With HISS + transition-state theory with r²SCAN prefactors, we obtain for chlorine substituting for oxygen in amorphous indium gallium zinc oxide (In:Ga:Zn = 10:1:1) (mean across sites) (remark: a learned potential made the glass; not checked against measurements; a lower hop is often missed; one hop doesn't show how mobile it is) a log10 of the lowest-barrier Cl jump rate, s⁻¹, charge state +1, T = 100 °C of -8.4, a log10 of the lowest-barrier Cl jump rate, s⁻¹, charge state +1, T = 250 °C of -2.2 and a log10 of the lowest-barrier Cl jump rate, s⁻¹, charge state +1, T = 400 °C of 1.3.

With r²SCAN + transition-state theory, we obtain for one H sitting in an O vacancy of amorphous In-Si oxide having In:Si = 14:1 (mean across sites) (remark: a learned potential made the glass; not checked against measurements; in r2SCAN it would probably ionise first at some sites) a log10 of the jump rate in Hz at 100 °C, lowest-barrier H hop between metal neighbours, charge state +1 of -8.4, a log10 of the jump rate in Hz at 250 °C, lowest-barrier H hop between metal neighbours, charge state +1 of -2.3 and a log10 of the jump rate in Hz at 400 °C, lowest-barrier H hop between metal neighbours, charge state +1 of 1.1.

Calculations on F interstitial in 2:1:2 (In:Ga:Zn) amorphous In-Ga-Zn oxide (mean across sites) with DD-PBE0 + transition-state theory with r²SCAN prefactors (remark: a learned potential made the glass; not checked against measurements; a lower hop is often missed; one hop doesn't show how mobile it is) yield a log10 of the lowest-barrier F jump rate, s⁻¹, charge state -1, T = 100 °C of 2.6, a log10 of the lowest-barrier F jump rate, s⁻¹, charge state -1, T = 250 °C of 5.6 and a log10 of the lowest-barrier F jump rate, s⁻¹, charge state -1, T = 400 °C of 7.2.

With HSE06 (relaxed in HSE06) + transition-state theory with r²SCAN prefactors, we obtain for an interstitial N2 molecule in amorphous In2O3 (mean over sites beside voids) (remark: a learned potential made the glass; not checked against measurements; a lower hop is often missed; one hop doesn't show how mobile it is) a log₁₀(k/s⁻¹) of the lowest-barrier N₂ migration hop at 100 °C, q = 0 of -7.3, a log₁₀(k/s⁻¹) of the lowest-barrier N₂ migration hop at 250 °C, q = 0 of -1.6 and a log₁₀(k/s⁻¹) of the lowest-barrier N₂ migration hop at 400 °C, q = 0 of 1.5.